gaseous CHClI, name: chloroiodomethyl radical; binary-encounter-Bethe (BEB) theory on Hartree-Fock orbitals with an ωB97M-V threshold (remark: not checked against measurements); total electron-impact ionization cross section at 70 eV 10.3 Å²; total electron-impact ionization cross section at 100 eV 9.71 Å²; total electron-impact ionization cross section at 200 eV 7.32 Å²; total electron-impact ionization cross section at 500 eV 4.12 Å²; total electron-impact ionization cross section at 1000 eV 2.45 Å²
pristine Ru(0001) against a methylated amorphous SiO2 model of SiOCH bearing 2.8 Si-CH3 and 1.4 OH groups per nm², initial uptake of (1-ethyl-1,4-cyclohexadiene)(ethylbenzene)ruthenium after the inhibitor (dimethylamino)trimethylsilane (100 Pa; a full layer wherever it stays), precursor at 10 Pa; transition-state theory on optB88-vdW//r2SCAN+rVV10 (no better than guessing on published processes) (remark: r2SCAN+rVV10 missed its lab check on sticking probabilities; first steps on ideal surfaces, not a film's selectivity; one patch of a glass that a learned potential made; the slab may have a lower form; this approach missed its lab check on selectivity; uptake on Ru(0001) is rough; uptake on SiOCH may be too low); log10 of the uptake rate on Ru(0001) over that on SiOCH (150 °C) -8.5; log10 of the uptake rate on Ru(0001) over that on SiOCH (250 °C) -5.5